Simulation summary

crystal; space group; theory; remark; mixing energy relative to LaIrGa3 and CeIrGa3 in the I4mm structure [meV per atom]
La-Ce-Ir-Ga compound LaCeIr2Ga6; Amm2; HISS; doubtful: it includes the strain energy of another functional's geometry; 1.522